First-principles data

crystal  system  functional  remark  κ$_{lat}$(300 K) at a defect concentration of 1×10²¹ cm⁻³ [W/mK]
zinc-blende SiC  Zr$_{C}$, neutral charge state, relaxed off-site Zr, interstitial-vacancy-like configuration  HSE06 (partly with r2SCAN force constants) + T-matrix and Boltzmann transport  the same calculation in r2SCAN missed its lab check; may not be converged in the phonon mesh; rough, as it's largely extrapolated to long waves; from a small supercell, whose images affect the defect strongly  51.0